DFT-PBEsol predicts that the band of the rock of NH2 bonded to Si (the higher in wavenumber of 2 such; one mode per cell) at the reacting site after the step N-H* + SiMe3(NMe2) → N-SiMe2(NMe2)* + CH4 on β-Si$_{3}$N$_{4}$(0001) functionalized with NH$_{2}$ at 6.0/nm² and NH at 6.0/nm² (lateral cell size 1.5 nm²) (remark: not checked against measurements; the product may have lower forms; rough, from few k-points) has a sum of the two in-plane components of the infrared intensity per cell of 86 km/mol.
DFT-PBEsol predicts that the band of the Ge-H stretch of GeH3 bonded to Ge (one mode per cell) at the reacting site before the step GeH3* → GeH* + H2(g) (at two bonded surface atoms (Ge-GeH3 and Ge-H)) on Si(110) surface with all other sites capped by H (lateral cell size 1.3 nm²) (remark: not checked against measurements; rough, from few k-points) has a sum of the two in-plane components of the infrared intensity per cell of 260 km/mol.
rev-vdW-DF2 predicts that the band of the Si-Si stretch of SiH3 bonded to Si (mixed with the motion of the slab's own bonds; one mode per cell) at the reacting site after the step SiH4(g) → SiH3* + H* (at the two atoms of one dimer (bare Si and bare Si)) on clean Si0.75Ge0.25(001)-2×1 (2.4 nm² cell) (remark: not checked against measurements; the product may have lower forms) has an out-of-plane IR intensity per cell of 0.2 km/mol.
DFT-PBEsol gives the band of the O-H stretch of OH bonded to Hf (the 3rd highest in wavenumber of 3 such; one mode per cell) at the reacting site before the step Hf-O-H* + SiCl4 → Hf-O-SiCl3* + HCl (earlier: HfCl4 binds at O-H and loses Cl as HCl, then H2O replaces the grafted group's Cl with OH, releasing HCl (three times)) on α-cristobalite SiO2(101) with 4.9 single silanols per nm² (1.6 nm² cell) (remark: not checked against measurements; rough, from few k-points) a sum of the two in-plane components of the infrared intensity per cell of 51 km/mol.
rev-vdW-DF2 gives the band of the antisymmetric Mo-O stretch of O bonded to Mo (mixed with the bend of OH bonded to Ge; one mode per cell) at the reacting site after the step O-H* + MoO2Cl2 → O-MoO2Cl* + HCl on OH/H-terminated Ge(100)-(2×1) (one of each per dimer, all OH on the same side of the dimer row) (lateral cell size 1.3 nm²) (remark: not checked against measurements; the product may have lower forms) an out-of-plane IR intensity per cell of 95 km/mol.
DFT-PBEsol predicts that the band of the O-H stretch of OH bonded to two Al (the lower in wavenumber of 2 such; 7 modes per cell) on hydroxyl-terminated α-Al$_{2}$O$_{3}$(0001) (15.3 μ-OH/nm²) (lateral cell size 1.4 nm²) (remark: not checked against measurements) has an out-of-plane IR intensity per cell of 47 km/mol.
r²SCAN+rVV10 predicts that the band of the O-H stretch of OH bonded to Hf (3 modes per cell) on hydroxyl-terminated monoclinic HfO$_{2}$($\bar{1}$11) with 2.3 terminal and 2.3 bridged OH per nm² plus 2.3 coadsorbed H$_{2}$O per nm² (lateral cell size 1.3 nm²) (remark: not checked against measurements) has an out-of-plane IR intensity per cell of 20 km/mol.